According to r²SCAN+D4, (H3O)UO2(HSeO3)(SeO4) (space group P21/c) has a crystallographic density D_x of 4.32 g cm⁻³ and an energy above the lowest-energy combination of other phases of 4 meV/atom.
According to r2SCAN, HoCo2Si2 (space group I4/mmm) has a crystallographic density D_x of 7.90 g cm⁻³, an energy above the lowest-energy combination of other phases of -95 meV/atom and a density of states at the Fermi level of 0.42 per eV per atom.
According to r2SCAN, ZrSnO3 (space group R-3) has a crystallographic density D_x of 4.70 g cm⁻³, an energy above the lowest-energy combination of other phases of 132 meV/atom and an atomization energy per atom of 6.14 eV per atom.
According to r2SCAN, Ta3CuC2 (space group P63/mmc) has a crystallographic density D_x of 13.52 g cm⁻³, an atomization energy per atom of 7.58 eV per atom and a density of states at the Fermi level of 0.316 per eV per atom.